{"formula": "subsurface interstitial O in stepped Ir(211)", "case": "O adlayer at 15.1 at./nm² (11 at./cell), most weakly held atom buried at its energetically preferred site no more than 2.15 Å down, rest of the layer still on the surface", "xc": "r2SCAN+rVV10 on rescaled rev-vdW-DF2 geometries", "remark": "the same calculation in rev-vdW-DF2 missed its lab check on pure metals", "energy relative to O on the surface [eV]": -0.20}